Computed values

crystal, space group, method, remark, energy relative to wurtzite [meV/atom]
GaN, P42/mnm, DFT-HSE06, doubtful: it includes the strain energy of another functional's geometry, 52.02